Simulation summary

TbVO4 (I41/amd) / r2SCAN / one-dimensional r.m.s. amplitude of vibration of terbium atoms at 0 K 0.031 Å / one-dimensional r.m.s. amplitude of vibration of vanadium atoms at 0 K 0.036 Å / one-dimensional r.m.s. amplitude of vibration of oxygen atoms at 0 K 0.060 Å
zinc-blende GaAs (F-43m), conduction electrons / r2SCAN with spin–orbit coupling / maximum PF/τ at 300 K with a Seebeck coefficient of at least 100 μV/K in magnitude 0.87 ×10¹⁰ W/(m K² s)
Ba2SrO3 (P-3m1), holes in the valence band / HSE06 with spin–orbit coupling / Seebeck coefficient (1e+18 cm⁻³ doping, 600 K) 827 μV K⁻¹ / Seebeck coefficient (1e+19 cm⁻³ doping, 600 K) 629 μV K⁻¹ / Seebeck coefficient (1e+20 cm⁻³ doping, 600 K) 431 μV K⁻¹ / Seebeck coefficient (1e+21 cm⁻³ doping, 600 K) 240 μV K⁻¹
ordered GaAs0.25P0.75 (P-43m) / r2SCAN / max. EO coefficient rij 1.80 pm/V / max. electro-optic FOM (n³r) 55.5 pm/V / highest n³r normalized by the relative permittivity in the field direction 4.69 pm/V / n 3.134